DFT results

We ran SevenNet-0 (machine-learned potential) on the (10$\bar{1}$0) surface of LiOsF$_{6}$ (space group R$\bar{3}$, #148) (4.6 Å film) and found that its surface energy σ is 0.15 J m⁻².